| crystal | space group | case | functional | remark | result |
|---|---|---|---|---|---|
| Al1 Ti2 V1 | #225 | - | r2SCAN | - | density 4.51 g/cm3; E_hull (compound itself excluded from the hull) 25 meV atom⁻¹; E_coh 4.67 eV/atom; N(E_F) 0.54 per eV per atom |
| Ag1 Nb1 O4 | #2 | - | r2SCAN | - | E_form -1.67 eV/atom |
| Ni2Ir2S5 | I-4 | - | r2SCAN+rVV10 | - | density 7.62 g/cm3; E_hull (compound itself excluded from the hull) 1 meV atom⁻¹; E_coh 5.00 eV/atom; N(E_F) 0.45 per eV per atom |
| Cs2 F3 Mo3 Na1 O9 | #146 | (20-25) facet | r2SCAN+rVV10 | - | γ_surf 0.48 J/m2 |
| Fe1 In1 Mg3 N4 | #2 | - | r2SCAN | - | E_form -0.55 eV/atom |
| C1 Fe1 Hf1 V1 | #107 | - | r2SCAN | - | calculated E_gap 0.00 eV |
| Ag2 Hg3 Se4 | #215 | - | r2SCAN+rVV10 | - | G-modulus 9 GPa; modulus of elasticity in tension 27 GPa |
| Be3 Hg1 O4 | #33 | - | r2SCAN+rVV10 | - | density 5.67 g/cm3; E_hull (compound itself excluded from the hull) 243 meV atom⁻¹; E_coh 5.11 eV/atom |
| NbMoMn3P5 | Pmma | - | r2SCAN+rVV10 | - | density 6.12 g/cm3; E_hull (compound itself excluded from the hull) 103 meV atom⁻¹; E_coh 4.71 eV/atom; N(E_F) 0.42 per eV per atom |
| Ga3 La1 O6 | #62 | - | r2SCAN | - | E_form -2.43 eV/atom |
| Al1 B1 Co1 Cr1 Se6 | #2 | - | r2SCAN+rVV10 | the magnetic order is undecided | magnetic moment 0.29 μB per atom |
| Ir2 O6 Si1 | #193 | - | r2SCAN | - | calculated E_gap 0.00 eV |
| Ag1 Au1 O2 Pt1 | #10 | - | r2SCAN | - | mean atomic volume 13.7 Å³/atom |
| Te2 Tl1 | #166 | - | r2SCAN | - | E_form -0.12 eV/atom |
| Be1 Cd6 Co1 Cr16 S32 | #25 | - | r2SCAN | - | G-modulus 38 GPa; modulus of elasticity in tension 100 GPa |
| H2 Ni2 O3 | #166 | - | r2SCAN+U+rVV10 | - | E_form -1.17 eV/atom |
| Li2BaSn | Pmmn | (001) surface | r2SCAN | - | γ_surf 0.65 J/m2 |
| Al1 Fe4 Mo4 Si3 | #6 | - | r2SCAN | - | mean atomic volume 13.3 Å³/atom |
| B3 F1 H4 Mg4 O6 | #14 | - | r2SCAN+rVV10 | - | mean atomic volume 8.8 Å³/atom |
| O6 Si1 Ti2 | #2 | - | r2SCAN | - | calculated min. direct gap 3.06 eV |
| VSbP | C2/m | - | r2SCAN+rVV10 | - | E_form -0.19 eV/atom |
| Heusler Fe₂TiGa | - | (100) facet | r2SCAN | - | γ_surf 1.93 J/m2 |
| Zr2Fe3Os | P63/mmc | - | r2SCAN+rVV10 | - | mean atomic volume 15.2 Å³/atom |
| Ni2 Pt3 | #83 | - | r2SCAN, under hydrostatic pressure | - | B (hydrostatic compression) 238 GPa |